[r²SCAN+rVV10//rev-vdW-DF2] SiCH3(ads) + H(ads) → CH4(ads) + Si(ads) on Co/Si-terminated CoSi2(110) (remark: the same calculation in rev-vdW-DF2 missed its lab check): E_act vs. separately adsorbed reactants = 2.32 eV